According to r2SCAN meta-GGA, Ta₂RhPt in #123 has a density of states at the Fermi level with spin-orbit coupling of 0.61 per eV per atom and an E_coh (SOC) of 6.99 eV atom⁻¹.
According to r2SCAN meta-GGA, Li₆NBr₂Cl in #87 has a magnitude of CQ(Br) of 34.6 MHz, a Br NQR frequency ν_NQR (highest line) of 17.3 MHz, an EFG Vzz (Cl) of -0.067 ×10²¹ V/m², a η of the EFG at Cl of 0.00, a magnitude of CQ(Cl) of 0.132 MHz and a Cl NQR frequency ν_NQR (highest line) of 0.066 MHz.
According to r²SCAN+rVV10 shifted to the HSE06 gap, C₁₀H₁₀N₂O₂ in #14 has an index of refraction at 589 nm almost perpendicular to the ab-plane of 1.65, a refractive index nb at 589 nm of 1.84 and a RI at 589 nm (vibration direction 3° from a) of 1.88.
According to HSE06 hybrid DFT, K₆InF₁₂ in #148 has a largest unsigned sphere-projected magnetic moment among fluorine sites of 0.48 μ_B.
At the r2SCAN meta-GGA level, MnNi₅ in #8 shows a resistivity–mean free path product along the worst axis of 11.2 ×10⁻¹⁶ Ω m² and a transport spin polarization of 63 %.
At the r²SCAN+rVV10 level, Cs₂SiBrCl₅ in #107 shows an E(VB) − E(VB−1) of 0.00 eV.
According to r2SCAN meta-GGA, CaPt₄Sn in #216 has a Fermi-level density of states of 0.60 per eV per atom.
At the r2SCAN meta-GGA level, CsHP₂O₆ in #2 shows a theoretical smallest direct band-gap energy Eg,dir of 6.16 eV.